Calculated properties

According to HSE06, La$_2$Fe$_2$P$_2$N(110) surface (space group C2/m) (10.4 Å film) has a calculated band gap of 0.00 eV.

According to HISS, Mg5LaAg4 (space group P4/mmm) has a calculated band gap of 0.00 eV.

At the r2SCAN level, ordered AlAs$_{0.375}$P$_{0.125}$Sb$_{0.5}$ (space group C2) shows a calculated band gap of 1.50 eV.

At the HSE06 level, AgCuF$_3$(001) surface (space group Pnma) (11.0 Å film) shows a calculated band gap of 2.82 eV.

At the r2SCAN level, Li$_2$La$_4$AgAuO$_4$Se$_4$ (space group I-42m) shows a calculated band gap of 1.96 eV.

At the HISS level, CsNaPtAs$_2$(100) surface (space group Cmcm) (13.6 Å film) shows a calculated band gap of 1.45 eV.

At the r2SCAN+SOC level, InSn(001) surface (space group Pmmn) (6.7 Å film) shows a calculated band gap of 0.00 eV. Experiment gives bulk InSn (phase not stated) a band gap of 0 eV (a metal, no gap).

According to HISS, Sc$_2$ZrO (space group P6$_3$/mmc) has a calculated band gap of 0.00 eV.

According to r2SCAN, MoCr$_4$ (space group I4/m) has a calculated band gap of 0.00 eV.

According to LDA, HfPdIn (space group P-62m) has a calculated band gap of 0.00 eV.

At the v2-sregTM level, a thin (10-10)-oriented layer of MgSc$_3$In$_2$ (about 9 Å thick ({211} on the underlying cubic axes), with Pb for the outermost In) shows a calculated band gap of 0.00 eV.

At the mBEEF level, Ta$_4$VMo(101) surface (space group P4/mmm) (12.1 Å film) shows a calculated band gap of 0.00 eV.

At the HSE06 level, Ti$_4$C$_2$AsP (space group P-6m2) shows a calculated band gap of 0.00 eV.

According to HSE06, Ba$_2$MgF$_6$ (space group I4/mmm) has a calculated band gap of 9.08 eV.

At the HISS level, ordered HfSb$_{0.5}$As$_{0.25}$P$_{0.25}$ (space group P-3m1) shows a calculated band gap of 0.00 eV.

According to GW (G0W0@PBEsol), ZnCd$_2$In$_3$P$_3$Se$_3$ (space group Cm) has a calculated band gap of 1.24 eV.

According to HSE06, LiMgH$_3$ (space group R-3) has a calculated band gap of 4.98 eV.

At the optPBE-vdW level, Fr$_2$HgF$_2$Cl$_2$ (space group I4/mmm) shows a calculated band gap of 2.30 eV.

According to HSE06, the (110) surface of Nb5Mn (space group P4/mmm) (9.0 Å film) has a calculated band gap of 0.00 eV.

At the HSE06 level, KTcO$_3$(001) surface (space group P2$_1$/m) (6.5 Å film) shows a calculated band gap of 2.66 eV.

At the HSE06 level, the (11-20) surface of MgScPd4Sn2 (space group R-3m) (4.6 Å film) shows a calculated band gap of 0.00 eV.

At the N12 level, a (10-10) film of CsBr (about 13 Å thick, with Tl for the outermost Cs) shows a calculated band gap of 3.48 eV.

According to HSE06, TiIrRh (space group P2/c) has a calculated band gap of 0.00 eV.

At the LDA level, ordered Hf$_{0.5}$Zr$_{0.5}$IrSn (space group Pmn2$_1$) shows a calculated band gap of 0.00 eV.

At the PBEsol+D3 level, Cu$_2$SiSeTe$_2$ (space group Cmc2$_1$) shows a calculated band gap of 0.29 eV.

According to HSE06, Y$_5$S$_6$(010) surface (space group C2/m) (11.5 Å film) has a calculated band gap of 0.00 eV.

At the r2SCAN level, Pd$_5$In$_2$Ge(100) surface (space group Pbam) (11.2 Å film) shows a calculated band gap of 0.00 eV.

At the r2SCAN level, the (001) surface of K2NiF4 (space group I4/mmm) (6.5 Å film) (remark: not the ground state) shows a calculated band gap of 2.59 eV.

At the HSE12s level, ZrRuNiIn(110) surface (space group F-43m) (9.0 Å film) shows a calculated band gap of 0.00 eV.

At the HSE06 level, La$_3$In$_2$Ga$_2$(001) surface (space group C2/m) (7.8 Å film) shows a calculated band gap of 0.00 eV.

According to LDA+U, SrSbVO$_5$ (space group P-1) has a calculated band gap of 2.56 eV.

At the PBEsol level, Fe$_6$Co(0001) surface (space group R-3m) (5.7 Å film) shows a calculated band gap of 0.00 eV.